rhombohedral Ni37MnO38 (space group R-3) by r2SCAN+U => density 6.74 g/cm³, signed distance to the hull of all other phases (positive above) 2 meV atom⁻¹
Mg23OsMo8O48 (space group R3) by DFT-HSE06 => theoretical E_g^SOC 1.33 eV, density 4.53 g/cm³, signed distance to the hull of all other phases (positive above) 86 meV atom⁻¹